At the RPBE//r2SCAN+rVV10 level, a neutral In atom on Ge's site in H-terminated Ge(110) (1.36 nm² cell) (remark: r2SCAN+rVV10 missed its lab check) shows a segregation energy, 6th atomic layer → first (top) atomic layer (negative = favourable) of 0.01 eV, an E_seg(6→2), negative = favourable of -0.05 eV, a segregation energy, 6th atomic layer → 3rd atomic layer (negative = favourable) of 0.01 eV, an E(layer 4) − E(layer 6) of -0.01 eV and a segregation energy, sixth atomic layer to topmost atomic layer, H on the receiving site released to the gas as ½ H2 (negative if segregation is favoured) of -0.25 eV.
According to RPBE//r2SCAN+rVV10, a neutral Sn atom on Al's site in adsorbate-free AlN(10-10) (1.23 nm² cell) (remark: r2SCAN+rVV10 missed its lab check; the reference's carrier lies at the surface, so it depends on that one's depth) has a segregation energy, 6th atomic layer → first (top) atomic layer (negative = favourable) of -2.81 eV, an E_seg(6→2), negative = favourable of -1.03 eV, a segregation energy, 6th atomic layer → 3rd atomic layer (negative = favourable) of -0.45 eV and an E(layer 4) − E(layer 6) of -0.37 eV.
According to HSE06-D3(BJ)//r2SCAN+rVV10, a neutral Al atom on Ga's site in clean GaAs(110), strained by +3.0% in its plane (1.44 nm² cell) (remark: r2SCAN+rVV10 missed its lab check) has a segregation energy, 6th atomic layer → first (top) atomic layer (negative = favourable) of 0.23 eV, an E_seg(6→2), negative = favourable of -0.04 eV, a segregation energy, 6th atomic layer → 3rd atomic layer (negative = favourable) of 0.01 eV and an E(layer 4) − E(layer 6) of 0.00 eV.
At the r2SCAN+rVV10 level, a neutral Bi atom on Ge's site in H-terminated Ge(110) (1.36 nm² cell) (remark: this method missed its lab check) shows a segregation energy, 6th atomic layer → first (top) atomic layer (negative = favourable) of -0.24 eV, an E_seg(6→2), negative = favourable of -0.16 eV, a segregation energy, 6th atomic layer → 3rd atomic layer (negative = favourable) of -0.01 eV, an E(layer 4) − E(layer 6) of -0.02 eV and a segregation energy, sixth atomic layer to topmost atomic layer, H on the receiving site released to the gas as ½ H2 (negative if segregation is favoured) of -1.70 eV.
At the HSE06-D3(BJ)//r2SCAN+rVV10 level, a neutral O atom on As's site in clean InAs(110) (1.57 nm² cell) (remark: r2SCAN+rVV10 missed its lab check) shows a segregation energy, 6th atomic layer → first (top) atomic layer (negative = favourable) of -0.84 eV, an E_seg(6→2), negative = favourable of -0.25 eV, a segregation energy, 6th atomic layer → 3rd atomic layer (negative = favourable) of 0.06 eV and an E(layer 4) − E(layer 6) of -0.05 eV.
At the RPBE//r2SCAN+rVV10 level, a neutral Ga atom on In's site in adsorbate-free InSb(110) (1.80 nm² cell) (remark: r2SCAN+rVV10 missed its lab check) shows a segregation energy, 6th atomic layer → first (top) atomic layer (negative = favourable) of 0.07 eV, an E_seg(6→2), negative = favourable of 0.03 eV, a segregation energy, 6th atomic layer → 3rd atomic layer (negative = favourable) of -0.02 eV and an E(layer 4) − E(layer 6) of 0.01 eV.
According to HSE06-D3(BJ)//r2SCAN+rVV10, a neutral P atom on As's site in clean GaAs(110), strained by +3.0% in its plane (1.44 nm² cell) (remark: r2SCAN+rVV10 missed its lab check) has a segregation energy, 6th atomic layer → first (top) atomic layer (negative = favourable) of 0.12 eV, an E_seg(6→2), negative = favourable of -0.03 eV, a segregation energy, 6th atomic layer → 3rd atomic layer (negative = favourable) of 0.02 eV and an E(layer 4) − E(layer 6) of 0.00 eV.
At the rev-vdW-DF2//r2SCAN+rVV10 level, a neutral Sn atom on In's site in clean InN(10-10) (1.61 nm² cell) (remark: r2SCAN+rVV10 missed its lab check) shows a segregation energy, 6th atomic layer → first (top) atomic layer (negative = favourable) of 0.08 eV, an E_seg(6→2), negative = favourable of -0.41 eV, a segregation energy, 6th atomic layer → 3rd atomic layer (negative = favourable) of 0.08 eV and an E(layer 4) − E(layer 6) of -0.10 eV.
At the r2SCAN+rVV10 level, a neutral Al atom on Ga's site in clean GaSb(110) (1.58 nm² cell) (remark: this method missed its lab check) shows a segregation energy, 6th atomic layer → first (top) atomic layer (negative = favourable) of 0.15 eV, an E_seg(6→2), negative = favourable of -0.03 eV, a segregation energy, 6th atomic layer → 3rd atomic layer (negative = favourable) of 0.01 eV and an E(layer 4) − E(layer 6) of 0.00 eV.
According to ωB97M-V//r2SCAN+rVV10, a neutral Bi atom on P's site in clean GaP(110) (1.25 nm² cell) (remark: r2SCAN+rVV10 missed its lab check) has a segregation energy, 6th atomic layer → first (top) atomic layer (negative = favourable) of -1.27 eV, an E_seg(6→2), negative = favourable of -0.17 eV, a segregation energy, 6th atomic layer → 3rd atomic layer (negative = favourable) of -0.18 eV and an E(layer 4) − E(layer 6) of -0.03 eV.